Computed values

Formula; Symmetry; System; Theory; Result
HfSiC2; P-4m2; +1.5% equibiaxial strain in (001); PW91; V/N 13.5 Å³/atom
NiAgCu2; P4/mmm; -; GGA-PBEsol; "electronic density of states near the Fermi level (within about 0.2 eV) 0.533 states/eV per atom; isotropic shear modulus μ (Hill approximation) 54.65 GPa; aggregate Young's modulus Y (VRH) 147.7 GPa; single-crystal elastic constant C11 209.8 GPa; single-crystal elastic constant C12 135.6 GPa; single-crystal elastic constant C13 151.6 GPa"
LiTiSe2; P-3m1; at the lattice parameters of LiTiS2; GGA-PBEsol; "mean NN distance 2.480 Å; mean bond length between the Se site and its 6 nearest neighbours 2.487 Å"
B2 ScRu; Pm-3m; -1% equibiaxial strain in (001); r²SCAN; "electronic density of states near the Fermi level (within about 0.2 eV) 0.777 states/eV per atom; ⟨vF⟩ 5.952 10⁵ m/s; directionally averaged bare plasma frequency 7.615 eV; free-carrier plasma energy in the ab plane 7.640 eV; Drude ħω_p (c-axis component) 7.566 eV; (ρλ)_avg over directions 6.566 10⁻¹⁶ Ω m²"